Simulation summary

Calculations on Hg2Cd3Se3S2 (C222) with r2SCAN+rVV10 yield an energy of formation of -0.5 eV per atom. With r2SCAN+U, we obtain for K3Mn2Si2O8 (P-4) an energy of formation of -2.4 eV per atom. Calculations on SrZnTe2 (Pnma) with r2SCAN+rVV10 yield an energy of formation of -1.2 eV per atom. Calculations on AuGaO2 (I-4m2) with DFT-r2SCAN yield an energy of formation of -1.2 eV per atom. Calculations on HoHI2 (P63/mmc) with r2SCAN+rVV10 yield an energy of formation of -1.4 eV per atom. With r2SCAN+rVV10, we obtain for TlF (P4/nmm) an energy of formation of -1.9 eV per atom. In the lab, TlF (α) shows a formation enthalpy of -77.8 kcal/mol (298 K). With r2SCAN+rVV10, we obtain for Mn4Se3Br2 (P-3m1) an energy of formation of -1.0 eV per atom. Calculations on CaY10HfON11 (P4/mmm) with r2SCAN+rVV10 yield an energy of formation of -2.1 eV per atom. Calculations on La2Ga2Sb (R-3m) with DFT-r2SCAN yield an energy of formation of -1.1 eV per atom. With DFT-r2SCAN, we obtain for KMg4P3 (R-3m) an energy of formation of -0.8 eV per atom. With r2SCAN+rVV10, we obtain for CsSr6N12 (I4/mmm) an energy of formation of -0.7 eV per atom. With DFT-r2SCAN, we obtain for TlNb2O5 (Pnma) an energy of formation of -2.5 eV per atom. Calculations on Ho2ErB6 (P6/mmm) with r2SCAN+rVV10 yield an energy of formation of -0.7 eV per atom. With DFT-r2SCAN, we obtain for ThPtSi (I41md) an energy of formation of -1.3 eV per atom. With DFT-r2SCAN, we obtain for Hf8Ti20Nb4CuC20S16 (P3m1) an energy of formation of -1.2 eV per atom. Calculations on Li2CaMg4Al2N6 (P-1) with DFT-r2SCAN yield an energy of formation of -1.0 eV per atom. With DFT-r2SCAN, we obtain for Y2OsRh (Fm-3m) an energy of formation of -0.5 eV per atom. Calculations on ZnAlAsSe (R3m) with HSE06+D3 yield an energy of formation of -0.7 eV per atom. Calculations on Ag4CdAl3 (P3m1) with DFT-r2SCAN yield an energy of formation of 0.0 eV per atom. With DFT-r2SCAN, we obtain for CsC2As (Cmcm) an energy of formation of -0.3 eV per atom. Calculations on inverse Heusler Mn2CoSi (F-43m) with DFT-r2SCAN yield an energy of formation of -0.3 eV per atom. With r2SCAN+U, we obtain for Y5W6O26 (P-1) an energy of formation of -2.8 eV per atom. With r2SCAN+rVV10, we obtain for GdHg8P15 (P1) an energy of formation of 0.0 eV per atom. With DFT-r2SCAN, we obtain for HfSn3O8 (Cmmm) an energy of formation of -2.3 eV per atom.